Simulation summary

When a surface Hf atom (bonded to 6 O, and to F of the adsorbate; 4.0 Å below the adsorbate-free surface's top heavy atom) beside reacted ClF3 (split into ClF2 (on Hf) and F (on Hf)) on amorphous HfO2 with 6.7 F atoms/nm² (adsorption density 0.84 nm⁻²) is calculated with r2SCAN on r2SCAN+rVV10 geometries (remark: one small patch, and a learned potential made the glass; the surface is metastable, as it has a lower form; other products may be lower), the ground-state Bader charge of Hf is 2.62 e and the Q_Bader of Hf (final state, incl. core-hole charge) is 2.77 e.